Computed values

compound	symmetry	case	functional	remark	result	expt.
monoclinic SnPtS₄	C2/m, No. 12	sheet, 1 layer	PBE+D3(BJ)	-	heat of formation -0.4 eV atom⁻¹	-
hexagonal Ca₃VCAs₂	P6̄m2, No. 187	neutral As on the C site, 28-atom cell	r2SCAN	-	DOS within ~0.4 eV of EF 0.559 states/eV per atom; spin polarization ratio near the Fermi energy 12.48 %; total magnetic moment per cell 9.232 μ_B; largest local magnetic moment (spin contribution) 1.586 μ_B	-
chalcopyrite copper indium selenide	I4̄2d, No. 122	(110) facet, 4.2 Å film	PBE	-	CBM depth below vacuum 4.1 eV	CuInSe2 (I-42d): electron affinity = 4.6 eV
rhombohedral WTi₄C₅	R3̄m, No. 166	S-on-C substitution (site 2 of 3), 20% S	PBE	-	DOS within ~0.4 eV of EF 0.451 states/eV per atom	-
orthorhombic Sr₃ZrHfTiO₉	Amm2, No. 38	-	mBJ	-	electron band mass 1.12 m0	-
HfWO4	P-1	(100) surface, 10.0 Å film	PBE	-	mean nearest-neighbour distance 2.015 Å; film thickness measured between the outermost atomic centers 9.273 Å; minimum nearest-neighbour distance 1.866 Å	-
monoclinic Si₄CGe₃	Pm, No. 6	S-on-C substitution (site 2 of 2), 1 in 4	LDA	doubtful	total magnetic moment per cell 0.000 μ_B	-
rhombohedral silicon(IV) oxide	R32, No. 155	(101̄0) facet, 4.6 Å film	WC	-	VBM depth below vacuum 6.9 eV	SiO2 (amorphous): ionisation energy = 9.4 eV
hcp metallic silver	-	(112̄0) facet, 4.4 Å film	SCC-DFTB (tight binding)	-	DOS within ~0.2 eV of EF 0.363 states/eV per atom	-
cubic VGe₃	Pm3̄n, No. 223	neutral H interstitial, 32-atom cell	LDA	-	DOS within ~0.4 eV of EF 0.736 states/eV per atom; spin polarization ratio near the Fermi energy -16.74 %; total magnetic moment per cell 9.897 μ_B; largest local magnetic moment (spin contribution) 1.117 μ_B	-
brookite (titanium(IV) oxide)	-	(010) facet, 4.6 Å film	PBE	-	VBM depth below vacuum 8.1 eV	TiO2 (anatase, I41/amd): ionisation energy = 7.3 eV (valence band maximum relative to vacuum)
orthorhombic ordered Zr₀.₅Ti₀.₅Si₂	Amm2, No. 38	(010) facet, 7.1 Å film	LDA	-	surface formation energy 2.2 J/m^2	-
hexagonal ordered GaTe₀.₅Se₀.₅	P6₃mc, No. 186	-	r2SCAN+D3(BJ)	-	unit cell dimension a 3.921 Å; unit-cell parameter c 32.93 Å; density 5.241 g/cm^3; mean nearest-neighbour distance 2.496 Å; average spacing between adjacent layers 8.232 Å	-
monoclinic ordered Sn₀.₂₅Si₀.₇₅O₂	C2, No. 5	Al-on-Si substitution (site 1 of 2), 1 in 6	PBE+D3(BJ)	-	total magnetic moment per cell 1 μ_B; largest local magnetic moment (spin contribution) 0.096 μ_B	-
monoclinic Si₆C₃SnGe₂	Cm, No. 8	-	PBE	-	heat of formation 0.4 eV atom⁻¹	-
cubic lanthanum dodecaboride	Fm3̄m, No. 225	-	PBE+D3	-	calculated electronic band gap 0.0 eV	-
monoclinic MgCdHgO₃	Cm, No. 8	-	SevenNet-0+D3(BJ) (machine-learned potential)	-	V/N 15 Å³ per atom	-
orthorhombic PbSn₃O₄	Amm2, No. 38	sheet, 2 layers	r2SCAN+rVV10	doubtful	VBM depth below vacuum 5.3 eV	-
monoclinic La₂YScO₆	Cm, No. 8	(010) facet, 7.5 Å film	optB88-vdW	-	CBM depth below vacuum 0.9 eV	-
rhombohedral AuGaTe₂	R3m, No. 160	-	PET-OMat-S (machine-learned potential)	-	V/N 32 Å³ per atom	-
monoclinic MoSeTe	P2₁/m, No. 11	-	PBE+D3(BJ)	-	average spacing between adjacent layers 6.461 Å	-
orthorhombic LiC	Immm, No. 71	P-on-C substitution, 1 in 16	PBE	-	total magnetic moment per cell 1 μ_B; largest local magnetic moment (spin contribution) 0.124 μ_B	-
trigonal Ga₂AlN₂As	P3m1, No. 156	neutral vacancy on the As sublattice, 24-atom cell, from the pure elements	LDA	doubtful: it includes the strain energy of another functional's geometry	formation energy E_f -0.7 eV	-
MnP-type NiSi	Pnma	Fe substituting for Ni, 25% Fe	RPBE	-	DOS within ~0.4 eV of EF 0.319 states/eV per atom; spin polarization ratio near the Fermi energy 4.56 %; total magnetic moment per cell 0.465 μ_B; largest local magnetic moment (spin contribution) 0.564 μ_B	-
MgAl2	P-3m1	(0001) surface, 7.2 Å film	EAM (force field)	-	surface formation energy 0.6 J/m^2	-
zircon thorium orthogermanate	-	-	r2SCAN+D3(BJ)	-	max. Γ phonon freq. (computed cell) 833.6 cm⁻¹	-
tetragonal AgCuSn	I4/mmm, No. 139	(001) facet, 6.3 Å film	PBEsol	doubtful	work function φ 4.2 eV	-
trigonal MgCdZnTe₃	P3m1, No. 156	-	PBE+D3	-	electron band mass 0.09 m0	-
monoclinic PdNi₃Si₄	Pm, No. 6	Fe-on-Ni substitution (site 3 of 3), 1 in 12	PBE	doubtful: it includes the strain energy of another functional's geometry	energy of substitution 0.1 eV	-
cubic Ag₈S₃O	F4̄3m, No. 216	-	SevenNet-l3i5+D3(BJ) (machine-learned potential)	-	heat of formation 0.1 eV atom⁻¹	-
SnO	Pmn21	under +2.4% of biaxial strain in the (010) plane	rVV10	-	unit cell dimension a 3.491 Å; lattice constant b 5.811 Å; unit-cell parameter c 4.021 Å	-
orthorhombic P₂Te₃	Pnma, No. 62	(010) facet, 3.8 Å film	PBE	-	CBM depth below vacuum 3.8 eV	-